Simulation summary

With PET-OMat-S (machine-learned potential), we obtain for CrCoFe6Pt2Ni6 (Cm) an enthalpy of formation of -0.04 eV/atom.
Calculations on Pb2CdBeTe4 (P3m1) with HSE yield an enthalpy of formation of -0.31 eV/atom.
With r²SCAN, we obtain for Fe5 Ni7 (Cmmm, #65) a calculated band gap of 0.00 eV.
Calculations on La2 Ni3 Sb4 Zn1 (P-4m2, #115) with HSE yield a calculated band gap of 0.00 eV.
Calculations on Pd1 Pt1 Si2 (P4/mmm, #123) with GGA-PBEsol yield an enthalpy of formation of -0.34 eV/atom.
Calculations on ψ-Au3In2 (biaxially strained by +1.6% in the (10-10) plane) with TM yield a near-Fermi-level density of states (DOS, window half-width ≈ 0.2 eV) of 0.284 states/eV per atom.
With HSE06+D3, we obtain for Ga2 Mg2 S5 (P-3m1, #164) (biaxially strained by +1% in the (0001) plane) a calculated Eg^dir of 2.325 eV, a strain energy per atom of 1.744 meV/atom and a mean in-plane normal stress in the tension-positive convention of 1.492 GPa.
With HSE, we obtain for Cd5 Hg1 S3 Te3 (Cm, #8) (biaxially strained by -0.8% in the (001) plane) a longest center-to-vertex distance in the Hg coordination polyhedron of 2.782 angstrom and a strain along the (001) plane normal of 0.878 %.
With rev-vdW-DF2, we obtain for C2 Mo3 (Cmcm, #63) (remark: doubtful: it includes the strain energy of another functional's geometry) an enthalpy of formation of -0.10 eV/atom. When C2 Mo3 (phase not stated) is measured, the formation enthalpy is -64 kJ/mol.
With GGA-PBEsol, we obtain for MgInSnPb (P4mm) a bulk modulus B of 46 GPa.
With WC, we obtain for Ba5Ga6 (P-6m2) a near-Fermi-level density of states (DOS, window half-width ≈ 0.4 eV) of 0.624 states/eV per atom.
Calculations on Mg4HgS2Te3 (Cm) with TASK yield a calculated Eg^dir of 2.480 eV.